| Formula | Space group | Functional | Result |
|---|---|---|---|
| tetragonal Cs3Mn2Cl2F5 | I4/mmm, No. 139 | DFT-HSE06 | calculated smallest direct gap 5.88 eV |
| trigonal LuSnSbO6 | P312, No. 149 | DFT-HSE06 | calculated smallest direct gap 4.81 eV; calculated electronic band gap E_g with SOC included 4.75 eV; calculated min. direct gap (incl. SOC) 4.81 eV |
| monoclinic CeCdBr6 | C2/m, No. 12 | DFT-HSE06 | calculated smallest direct gap 2.31 eV; calculated electronic band gap E_g with SOC included 2.10 eV; calculated min. direct gap (incl. SOC) 2.12 eV |
| monoclinic Mg2NiO3 | C2/m, No. 12 | GW (G₀W₀@r2SCAN) | calculated smallest direct gap 5.51 eV; calculated electronic band gap E_g with SOC included 5.45 eV; QP renormalization factor Z_VBM 0.71; quasi-particle pole strength at the conduction band bottom 0.69 |